DFT results

formula; system; method; remark; energy of the activated complex relative to the reactant in the gas phase [eV]
iodine loss from adsorbed CH3CH2I (CH3CH2I* → C2H5* + I*) on the Ir(111) slab carrying 1.9 preadsorbed C5H4Me groups per nm²; in-plane cell area 1.61 nm²; r2SCAN+rVV10//rev-vdW-DF2; "the same calculation in rev-vdW-DF2 missed its lab check on clean surfaces' barriers; any barrier to entering the layer is left out; further bonds break past the saddle"; -0.75